Ge2 Hf1 N5 Y1 [P-1, #2]
functional: r²SCAN
volume per atom: 12.9 Å3/atom

Ge1 Mo2 N4 [Pc, #7]
functional: r²SCAN
volume per atom: 10.9 Å3/atom

Ba3 Bi1 O4 Sn1 [P4/nmm, #129], no spin
functional: r²SCAN
volume per atom: 21.6 Å3/atom

BiHfTaO6 [Pna21]
functional: HSE
volume per atom: 13.3 Å3/atom

Li3Y2InF12 [I41/a]
functional: r²SCAN
volume per atom: 11.6 Å3/atom

Ba1 Cr2 O5 Pb1 [Pnma, #62]
functional: r2SCAN+U
volume per atom: 13.0 Å3/atom

Bi1 Se2 [C2/m, #12]
functional: r2SCAN+rVV10
volume per atom: 30.1 Å3/atom

Se6 Ta1 V2 Zr1 [P-3c1, #165]
functional: r2SCAN+rVV10
volume per atom: 20.8 Å3/atom